Simulation summary

At the r²SCAN+rVV10 level, P21/c MoO2(100) on Pmc21 ScAlN2(100) [wurtzite (11-20)] (remark: this method failed a lab check: work of separation) shows a work of separation (WoS) of 2.96 J/m^2.
At the r²SCAN+rVV10 level, tetragonal Mo2N(101) on monoclinic GaTe(20-1) (remark: this method failed a lab check: work of separation) shows a work of separation (WoS) of 1.94 J/m^2.